{"formula": "C-type Y₂O₃", "case": "manganese interstitial", "xc": "r²SCAN", "remark": "this charge state isn't settled", "nearest-neighbour distance d_NN of Mn (neighbour: O), charge -2 [angstrom]": 1.84}
{"formula": "ferroelectric LiNbO₃", "sg": "R3c", "case": "manganese on the niobium site", "xc": "DD-RSH-CAM", "nearest-neighbour distance d_NN of Mn (neighbour: O), charge +2 [angstrom]": 1.86, "magnitude of the Mn displacement from its lattice site for defect charge +2 [angstrom]": 0.34, "nearest-neighbour distance d_NN of Mn (neighbour: O), charge +1 [angstrom]": 1.82, "magnitude of the Mn displacement from its lattice site for defect charge +1 [angstrom]": 0.28, "nearest-neighbour distance d_NN of Mn (neighbour: O), charge 0 [angstrom]": 1.82, "magnitude of the Mn displacement from its lattice site for defect charge 0 [angstrom]": 0.20}
{"formula": "cubic SrTiO₃", "case": "manganese on the titanium site", "xc": "HSE06", "remark": "this charge state isn't settled", "nearest-neighbour distance d_NN of Mn (neighbour: O), charge -3 [angstrom]": 2.08, "magnitude of the Mn displacement from its lattice site for defect charge -3 [angstrom]": 0.00}
{"formula": "Aurivillius-phase SrBi₂Ta₂O₉", "sg": "Cmc2₁", "case": "manganese interstitial", "xc": "r²SCAN", "nearest-neighbour distance d_NN of Mn (neighbour: O), charge +1 [angstrom]": 1.98}